First-principles data

Compound  System  Theory  Remark  Shortest bond from adsorbate Mo to surface Mo [Å]  Shortest bond from adsorbate C to surface Mo [Å]  Shortest bond from adsorbate H to surface Mo [Å]  Shortest bond from adsorbate O to surface Mo [Å]  Longest C-H bond length within the adsorbate [Å]  Longest Mo-C bond length within the adsorbate [Å]
Mo(CH2CHCH2)Cp(CO)2 adsorbed on Mo(321) precovered with 1.8 CH2CHCH2 per nm²  lateral cell area: 1.67 nm²  rev-vdW-DF2  the layer rearranges into a higher form than its reference, and a lower one may exist; an adsorbate's ring lies on the surface, and has nearly left its metal; the search may have missed a lower arrangement of the layer  2.58  2.09  1.89  2.12  1.27  2.53